First-principles data

Calculations on TaTiMo [P3m1] (on the lattice of TaWMo) with PBE (remark: doubtful) yield an average Fermi velocity of 3.183 10⁵ m/s.

Calculations on Heusler HfPd₂Al (at a pressure of 4 GPa) with PBEsol (remark: without LO-TO splitting) yield a highest phonon wavenumber at q = 0 (without LO–TO splitting) of 253 cm-1.

With PBEsol, we obtain for β-HGaO₂ an arithmetic mean of the Voigt and Reuss shear moduli of 103.6 GPa, a Hill-averaged Young's modulus of 256.6 GPa, a polycrystalline Poisson's ratio ν (Hill average) of 0.238, a longitudinal sound velocity v_l (polycrystalline) of 7.434 km s⁻¹ and a polycrystalline shear wave velocity of 4.358 km s⁻¹.

With PBEsol, we obtain for half-Heusler HfNiSn [F-43m] (+3.6% biaxial strain in the (001) plane) (remark: without LO-TO splitting) a highest phonon wavenumber at q = 0 (without LO–TO splitting) of 209 cm-1.

Calculations on tetragonal GaBAs₂ [P4̄m2, no. 115] (-3.6% uniaxial deformation along [110]) with PBE yield a strain energy E_s of 8.693 meV/atom and a uniaxial tensile stress (negative in compression) of -4.034 GPa.

Calculations on zinc-blende GaAs [F-43m] (-4.5% biaxial strain in the (111) plane, other dimensions held) with PBE yield an electron effective mass m* of 0.04 m0. In experiments on unstrained GaAs (F-43m), the electron mass is 0.067 m_e (bulk).

With PBEsol, we obtain for cubic ZrPtGe [F4̄3m, no. 216] (-2% uniaxial deformation along [110]) a mass density of 10.41 g/cm³, a mean nearest-neighbor separation of 2.637 angstrom, a minimum first-shell distance around Ge of 2.634 angstrom, a maximum first-shell Ge–neighbour separation r_max of 2.665 angstrom and a mean lateral strain ε_lat of 0.659 %.

Calculations on La4SbP3 [Pm-3m] with PBEsol yield an average volume per atom of 28.5 Å^3/atom.